DFT results

| Formula | Symmetry | Case | Theory | Median mean free path of heat-carrying phonons [nm] | κ-weighted median phonon speed [km s⁻¹] | Median relaxation time τ of the heat carriers [ps] |
|---|---|---|---|---|---|---|
| NaTiF4 | Pbcn | at 300 K | r2SCAN+U | 6.7 | 2.7 | 2.9 |
| TiSe5 | Cmcm | absolute temperature 600 K | r2SCAN+rVV10 | 8.9 | 2.0 | 4.4 |
| hexagonal iron germanide | - | absolute temperature 600 K | DFT-r2SCAN | 6.8 | 2.7 | 2.6 |
| CaSn2Te3 | Immm | absolute temperature 300 K | r2SCAN+rVV10 | 4.7 | 1.5 | 2.7 |
| ordered Ba0.5Sr0.5Te2 | P4/nbm | absolute temperature 300 K | r2SCAN+rVV10 | 16 | 1.7 | 8.8 |
| Na2WO4 | Fd-3m | at 600 K | DFT-r2SCAN | 4.6 | 2.2 | 2.0 |
| AlCrW2O8 | P2/c | absolute temperature 600 K | r2SCAN+U | 24 | 3.2 | 6.7 |
| MnP2O7 | P21 | absolute temperature 600 K | r2SCAN+U | 8.6 | 3.4 | 2.2 |
| CaMnSnO4 | Imma | absolute temperature 300 K | r2SCAN+U | 41 | 3.3 | 11 |
| tetragonal PdO | P42/mmc | at 300 K | DFT-r2SCAN | 130 | 3.1 | 34 |
| BaSeO3 (barium selenite) | P21/m | absolute temperature 300 K | DFT-r2SCAN | 15 | 2.1 | 6.5 |
| As2TeSe6 | C2/m | absolute temperature 300 K | r2SCAN+rVV10 | 23 | 1.9 | 11 |